Computed values

Crystal	System	Theory	Remark	Result
gaseous VBr2	name: vanadium dibromide	G0W0@ωB97X-D3(BJ)//ωB97X-D3(BJ)	not checked against measurements	BE of occupied level 7 (levels counted from the highest, degeneracies grouped) 12.6 eV; BE of occupied level 8 (levels counted from the highest, degeneracies grouped) 13.1 eV; BE of occupied level 9 (levels counted from the highest, degeneracies grouped) 23.6 eV
gaseous BO2	name: boron dioxide	G0W0@ωB97X-D3(BJ)//ωB97X-D3(BJ)	not checked against measurements	BE of occupied level 7 (levels counted from the highest, degeneracies grouped) 16.1 eV; BE of occupied level 8 (levels counted from the highest, degeneracies grouped) 16.3 eV; BE of occupied level 9 (levels counted from the highest, degeneracies grouped) 16.7 eV; BE of occupied level 10 (levels counted from the highest, degeneracies grouped) 17.3 eV; BE of occupied level 11 (levels counted from the highest, degeneracies grouped) 31.6 eV; BE of occupied level 12 (levels counted from the highest, degeneracies grouped) 32.7 eV
gaseous NbF5(PH3)	name: pentafluoro(phosphine)niobium	G0W0@ωB97X-D3(BJ)//ωB97X-D3(BJ)	not checked against measurements	BE of occupied level 7 (levels counted from the highest, degeneracies grouped) 15.6 eV; BE of occupied level 8 (levels counted from the highest, degeneracies grouped) 16.3 eV; BE of occupied level 9 (levels counted from the highest, degeneracies grouped) 16.7 eV; BE of occupied level 10 (levels counted from the highest, degeneracies grouped) 17.3 eV; BE of occupied level 11 (levels counted from the highest, degeneracies grouped) 22.7 eV; BE of occupied level 12 (levels counted from the highest, degeneracies grouped) 35.4 eV
gaseous Zr(OMe)4(NHMe2)	name: (dimethylamine)tetramethoxozirconium	G0W0@ωB97X-D3(BJ)//ωB97X-D3(BJ)	not checked against measurements	BE of occupied level 7 (levels counted from the highest, degeneracies grouped) 14.3 eV; BE of occupied level 8 (levels counted from the highest, degeneracies grouped) 14.7 eV; BE of occupied level 9 (levels counted from the highest, degeneracies grouped) 14.9 eV; BE of occupied level 10 (levels counted from the highest, degeneracies grouped) 14.9 eV; BE of occupied level 11 (levels counted from the highest, degeneracies grouped) 15.2 eV; BE of occupied level 12 (levels counted from the highest, degeneracies grouped) 15.5 eV
gaseous RhI	name: rhodium monoiodide	G0W0@ωB97X-D3(BJ)//ωB97X-D3(BJ)	not checked against measurements	BE of occupied level 7 (levels counted from the highest, degeneracies grouped) 10.9 eV; BE of occupied level 8 (levels counted from the highest, degeneracies grouped) 11.1 eV; BE of occupied level 9 (levels counted from the highest, degeneracies grouped) 11.7 eV; BE of occupied level 10 (levels counted from the highest, degeneracies grouped) 11.8 eV; BE of occupied level 11 (levels counted from the highest, degeneracies grouped) 19.8 eV
gaseous MnI(CO)4	name: tetracarbonyliodomanganese	G0W0@ωB97X-D3(BJ)//ωB97X-D3(BJ)	not checked against measurements	BE of occupied level 7 (levels counted from the highest, degeneracies grouped) 15.0 eV; BE of occupied level 8 (levels counted from the highest, degeneracies grouped) 15.2 eV; BE of occupied level 9 (levels counted from the highest, degeneracies grouped) 15.4 eV; BE of occupied level 10 (levels counted from the highest, degeneracies grouped) 16.4 eV; BE of occupied level 11 (levels counted from the highest, degeneracies grouped) 16.8 eV; BE of occupied level 12 (levels counted from the highest, degeneracies grouped) 17.3 eV
gaseous YCl3(SMe2)	name: trichloro(dimethyl sulfide)yttrium	G0W0@ωB97X-D3(BJ)//ωB97X-D3(BJ)	not checked against measurements	BE of occupied level 7 (levels counted from the highest, degeneracies grouped) 14.2 eV; BE of occupied level 8 (levels counted from the highest, degeneracies grouped) 15.6 eV; BE of occupied level 9 (levels counted from the highest, degeneracies grouped) 16.0 eV; BE of occupied level 10 (levels counted from the highest, degeneracies grouped) 16.6 eV; BE of occupied level 11 (levels counted from the highest, degeneracies grouped) 21.0 eV; BE of occupied level 12 (levels counted from the highest, degeneracies grouped) 23.5 eV
gaseous SiI2	name: diiodosilylene	G0W0@ωB97X-D3(BJ)//ωB97X-D3(BJ)	-	BE of occupied level 7 (levels counted from the highest, degeneracies grouped) 15.6 eV
gaseous MoHF5	name: pentafluorohydridomolybdenum	G0W0@ωB97X-D3(BJ)//ωB97X-D3(BJ)	not checked against measurements	BE of occupied level 7 (levels counted from the highest, degeneracies grouped) 17.9 eV; BE of occupied level 8 (levels counted from the highest, degeneracies grouped) 18.2 eV; BE of occupied level 9 (levels counted from the highest, degeneracies grouped) 18.7 eV; BE of occupied level 10 (levels counted from the highest, degeneracies grouped) 36.9 eV; BE of occupied level 11 (levels counted from the highest, degeneracies grouped) 37.6 eV
gaseous BF2Br	name: bromodifluoroborane	G0W0@ωB97X-D3(BJ)//ωB97X-D3(BJ)	-	BE of occupied level 7 (levels counted from the highest, degeneracies grouped) 19.5 eV
gaseous GaMe(NH2)	name: amido(methyl)gallium	G0W0@ωB97X-D3(BJ)//ωB97X-D3(BJ)	not checked against measurements	BE of occupied level 7 (levels counted from the highest, degeneracies grouped) 15.0 eV; BE of occupied level 8 (levels counted from the highest, degeneracies grouped) 16.1 eV; BE of occupied level 9 (levels counted from the highest, degeneracies grouped) 22.1 eV; BE of occupied level 10 (levels counted from the highest, degeneracies grouped) 25.1 eV; BE of occupied level 11 (levels counted from the highest, degeneracies grouped) 25.7 eV; BE of occupied level 12 (levels counted from the highest, degeneracies grouped) 26.4 eV
gaseous Hf(OMe)3(OSiMe3)	name: trimethoxo(trimethylsiloxo)hafnium	G0W0@ωB97X-D3(BJ)//ωB97X-D3(BJ)	not checked against measurements	BE of occupied level 7 (levels counted from the highest, degeneracies grouped) 12.9 eV; BE of occupied level 8 (levels counted from the highest, degeneracies grouped) 13.4 eV; BE of occupied level 9 (levels counted from the highest, degeneracies grouped) 13.7 eV; BE of occupied level 10 (levels counted from the highest, degeneracies grouped) 14.3 eV; BE of occupied level 11 (levels counted from the highest, degeneracies grouped) 15.2 eV; BE of occupied level 12 (levels counted from the highest, degeneracies grouped) 15.3 eV
gaseous Ta(CH2Ph)Cl4	name: (benzyl)tetrachlorotantalum	G0W0@ωB97X-D3(BJ)//ωB97X-D3(BJ)	not checked against measurements	BE of occupied level 7 (levels counted from the highest, degeneracies grouped) 11.7 eV; BE of occupied level 8 (levels counted from the highest, degeneracies grouped) 12.0 eV; BE of occupied level 9 (levels counted from the highest, degeneracies grouped) 12.1 eV; BE of occupied level 10 (levels counted from the highest, degeneracies grouped) 12.5 eV; BE of occupied level 11 (levels counted from the highest, degeneracies grouped) 12.9 eV; BE of occupied level 12 (levels counted from the highest, degeneracies grouped) 13.0 eV
gaseous TeOF	name: fluorooxotellurium	G0W0@ωB97X-D3(BJ)//ωB97X-D3(BJ)	not checked against measurements	BE of occupied level 7 (levels counted from the highest, degeneracies grouped) 15.4 eV; BE of occupied level 8 (levels counted from the highest, degeneracies grouped) 15.7 eV; BE of occupied level 9 (levels counted from the highest, degeneracies grouped) 15.8 eV; BE of occupied level 10 (levels counted from the highest, degeneracies grouped) 19.9 eV; BE of occupied level 11 (levels counted from the highest, degeneracies grouped) 20.8 eV; BE of occupied level 12 (levels counted from the highest, degeneracies grouped) 28.9 eV
gaseous Si(vinyl)	name: vinylsilicon	G0W0@ωB97X-D3(BJ)//ωB97X-D3(BJ)	not checked against measurements	BE of occupied level 7 (levels counted from the highest, degeneracies grouped) 15.0 eV; BE of occupied level 8 (levels counted from the highest, degeneracies grouped) 16.2 eV; BE of occupied level 9 (levels counted from the highest, degeneracies grouped) 19.4 eV; BE of occupied level 10 (levels counted from the highest, degeneracies grouped) 24.2 eV
gaseous Ti(OMe)3	name: trimethoxotitanium	G0W0@ωB97X-D3(BJ)//ωB97X-D3(BJ)	not checked against measurements	BE of occupied level 7 (levels counted from the highest, degeneracies grouped) 15.5 eV; BE of occupied level 8 (levels counted from the highest, degeneracies grouped) 21.8 eV; BE of occupied level 9 (levels counted from the highest, degeneracies grouped) 30.0 eV